DFT results

PET-OMat-S (machine-learned potential) gives a neutral In self-interstitial in In₃PAs₂ (Cm, no. 8) (36 atoms per supercell, pure elements as reference) an E_f of 1.58 eV.
HSE06 gives a neutral Ru-site vacancy in ZrRu₂Si₂ (I4/mmm, no. 139) (25 atoms per supercell, pure elements as reference) (remark: doubtful: it includes the strain energy of another functional's geometry) an E_f of 2.75 eV.
PBEsol predicts that a neutral Zr vacancy (3-fold site) in Zr4CuC2N (R-3m) (32-atom cell, from the pure elements) has an E_f of 4.35 eV.
r2SCAN+rVV10 predicts that a neutral S-on-Se antisite (site 5 of 5) in Hf5S3Se5Te2 (P3m1) (45-atom cell, from the pure elements) has an E_f of -0.46 eV.
r2SCAN gives a neutral Al-on-Sc antisite (site 2 of 2) in YSc4AlN6 (P2/m) (24-atom cell, from the pure elements) an E_f of 2.33 eV.
WC gives a neutral C vacancy (site 6 of 7) in Si5C7 (Pm) (24-atom cell, Si-rich) (remark: doubtful: it includes the strain energy of another functional's geometry) an E_f of 1.98 eV.
HSE06 gives a neutral Ni antisite on the Hf site (15-fold site) in Hf₅IrNi₂ (Fmmm, no. 69) (32 atoms per supercell, pure elements as reference) (remark: doubtful: it includes the strain energy of another functional's geometry) an E_f of 0.69 eV.
MACE-MPA-0 (machine-learned potential) predicts that a neutral Pt-site vacancy in Co₂PtNi (P4/mmm, no. 123) (32 atoms per supercell, pure elements as reference) has an E_f of 2.24 eV.
r2SCAN gives a neutral Se vacancy in Ag5Se (P-62m) (36-atom cell, Ag-rich) (remark: doubtful) an E_f of 0.78 eV.
PBEsol predicts that a neutral As-site vacancy (site 1 of 3) in Ga₇As₅Sb₂ (Imm2, no. 44) (28 atoms per supercell, pure elements as reference) has an E_f of 2.78 eV.
HSE06 gives neutral interstitial H in ScPdAuAg (I4̄m2, no. 119) (32 atoms per supercell, pure elements as reference) (remark: doubtful: it includes the strain energy of another functional's geometry) an E_f of 0.09 eV.
MACE-MPA-0+D3(BJ) (machine-learned potential) predicts that a neutral S-on-Te antisite (site 1 of 6) in Cd5Zn2STe6 (P1) (28-atom cell, from the pure elements) has an E_f of -0.66 eV.
HSE06 predicts that a neutral Si-site vacancy in TaMn₂Si (Fm3̄m, no. 225) (32 atoms per supercell, pure elements as reference) (remark: doubtful: it includes the strain energy of another functional's geometry) has an E_f of 1.88 eV.
r2SCAN+rVV10 predicts that neutral interstitial H in Fr₂CuF₆ (Fm3̄m, no. 225) (36 atoms per supercell, pure elements as reference) (remark: doubtful: the cells may differ in a second way, such as a distortion that only some of them made, so their differences needn't come from the stated change) has an E_f of 1.63 eV.
BEEF-vdW predicts that a neutral Mg-site vacancy (next to 2 Al and 10 Mg) in Mg₁₄AlSn (P312, no. 149) (48 atoms per supercell, pure elements as reference) (remark: doubtful: it includes the strain energy of another functional's geometry) has an E_f of 0.68 eV.
HSE06 predicts that a neutral O self-interstitial in MgZnGa₄O₈ (R3m, no. 160) (28 atoms per supercell, pure elements as reference) has an E_f of 2.60 eV.
LDA predicts that a neutral N antisite on the P site in Ga₄N₂PAs (Cm, no. 8) (32 atoms per supercell, pure elements as reference) (remark: doubtful: it includes the strain energy of another functional's geometry) has an E_f of -0.31 eV.
r2SCAN-L gives a neutral Ge-site vacancy (site 2 of 7) in SnGe₇Si₄ (Pm, no. 6) (24 atoms per supercell, pure elements as reference) (remark: doubtful: it includes the strain energy of another functional's geometry) an E_f of 2.22 eV.
PBEsol predicts that neutral interstitial O in NaAg₂BiBr₆ (R3, no. 146) (30 atoms per supercell, pure elements as reference) has an E_f of 0.26 eV.
r2SCAN gives a neutral Au-site vacancy (site 5 of 7) in Au₁₃Cu₃ (Amm2, no. 38) (Au-rich limit, 32-atom supercell) an E_f of 0.65 eV.
PET-OMAD-S (machine-learned potential) gives a neutral Au-site vacancy (site 4 of 5) in Au₁₂Cu₃Zn (P4/mmm, no. 123) (32 atoms per supercell, pure elements as reference) an E_f of 0.80 eV.
r2SCAN gives neutral interstitial H in Mg₉InSn₂ (P4/mmm, no. 123) (24 atoms per supercell, pure elements as reference) an E_f of 0.18 eV.
r2SCAN predicts that a neutral Ti vacancy (site 1 of 3) in Ti5Ru2C3 (R-3m) (40-atom cell, from the pure elements) has an E_f of 7.62 eV.
r2SCAN predicts that a neutral Cu-site vacancy in Ca₃Mg₂Cu₂P₄ (P3̄m1, no. 164) (33 atoms per supercell, pure elements as reference) has an E_f of 0.56 eV.
AM05 gives a neutral Al-site vacancy (13-fold site) in CoAl₄ (I4/mmm, no. 139) (Co-rich limit, 25-atom supercell) (remark: doubtful: it includes the strain energy of another functional's geometry) an E_f of 2.04 eV.
MACE-MPA-0+D3(BJ) (machine-learned potential) gives a neutral Se-site vacancy (site 3 of 4) in Hf₃PtSe₈ (C2/m, no. 12) (36 atoms per supercell, pure elements as reference) an E_f of 2.28 eV.
HSE06 gives a neutral Mg antisite on the Sn site in MgYSn₂ (P4/mmm, no. 123) (32 atoms per supercell, pure elements as reference) (remark: doubtful: it includes the strain energy of another functional's geometry) an E_f of 0.22 eV.
HSE06 gives a neutral In vacancy (next to 4 P) in In4NP3 (Amm2) (32-atom cell, from the pure elements) (remark: doubtful: it includes the strain energy of another functional's geometry) an E_f of 2.07 eV.
SevenNet-0 (machine-learned potential) gives a neutral Pd antisite on the Y site (site 1 of 2) in Y₃Pd₁₂In (P4/mmm, no. 123) (32 atoms per supercell, pure elements as reference) an E_f of 3.26 eV.
MS-B86bl predicts that a neutral Rh antisite on the Mg site (next to 8 Mg and 2 Rh) in Mg₉LaRh₃ (P1̄, no. 2) (26 atoms per supercell, pure elements as reference) (remark: doubtful: it includes the strain energy of another functional's geometry) has an E_f of -0.85 eV.
BEEF-vdW predicts that a neutral Ca antisite on the Ga site in Ca₂Cu₃Ga (P6₃/mmc, no. 194) (36 atoms per supercell, pure elements as reference) (remark: doubtful: it includes the strain energy of another functional's geometry) has an E_f of 2.79 eV.
PET-OMAD-S (machine-learned potential) predicts that a neutral B-site vacancy (8-fold site) in ScRh₃B₄ (P6₃/m, no. 176) (32 atoms per supercell, pure elements as reference) has an E_f of 1.15 eV.